Computed values

According to DFT-r2SCAN, Br4 Fr2 I1 Li3 (No. 8) has an average I nearest-neighbor distance of 2.706 Å and an average Br nearest-neighbor distance of 2.534 Å.

At the DFT-HSE06 level, Ti3NbN (Pm-3m) shows a calculated E_gap of 0.0 eV.